Calculated properties

- an isolated pair of neutral H and Br atoms, lowest electronic state found: scalar-relativistic r2SCAN energy of the HOMO with the atoms 1.2 Å apart -7.87 eV
- free pair of neutral calcium and zirconium atoms, energetically lowest electronic state obtained: scalar-relativistic r2SCAN energy of the HOMO with the atoms 0.6 Å apart -4.20 eV, energy of the HOMO with the atoms 0.7 Å apart -4.44 eV, energy of the HOMO with the atoms 0.8 Å apart -4.46 eV, energy of the HOMO with the atoms 0.9 Å apart -4.92 eV, energy of the HOMO with the atoms 1 Å apart -4.23 eV, energy of the HOMO with the atoms 1.1 Å apart -4.02 eV